An F atom (in F5Mo; bonded to Mo, and to 2 La of the surface; F-Mo 1.93 Å, F-surface La 2.84 to 2.87 Å; one of 2 alike) of reacted MoF6 (split into F5MoO (with O from the slab, on La) and F (on La)) on bare hexagonal La2O3(0001) (coverage 0.83 per nm²) was studied in r²SCAN ΔSCF on r²SCAN+rVV10 geometries (remark: not checked against measurements; other products may be lower), where its initial-state term of ΔEB(F 1s) relative to F attached to Mo in MoF6 gas equals -1.22 eV.
Within r²SCAN ΔSCF on r²SCAN+rVV10 geometries, an F atom (in F4W; bonded to W, and to Zn of the surface) of the adsorbed product of the step WF5* → WF4* + F* (earlier: WF6 dissociates at its bond to F) on bare wurtzite ZnO(10-10) surface (surface coverage 0.75 nm⁻²) (remark: not checked against measurements; the product may have lower forms) is found to have an initial-state term of ΔEB(F 1s) relative to F attached to W in WF6 gas of -1.92 eV.
Within r²SCAN ΔSCF on r²SCAN+rVV10 geometries, an F atom (bonded to N; one of 3 alike) of intact adsorbed NF3 on bare monoclinic HfO2(-111) (coverage 0.76 per nm²) (remark: not checked against measurements; at best metastable, as a reacted form is lower) is found to have an initial-state term of ΔEB(F 1s) relative to F attached to N in NF3 gas of 0.76 eV.
Within r²SCAN ΔSCF on r²SCAN+rVV10 geometries, an F atom (bonded to Ta; F-Ta 1.85 Å) of intact adsorbed TaF5 on Si(100)(2×1) with 0.5 ML OH and 0.5 ML H paired on each dimer, with OH confined to one side of the row (surface coverage 0.85 nm⁻²) (remark: not checked against measurements; the surface is metastable, as it has a lower form) is found to have an initial-state effect on the fluorine 1s binding-energy shift with respect to F bound to Ta in gas-phase TaF5, an average over 5 such atoms of -0.82 eV.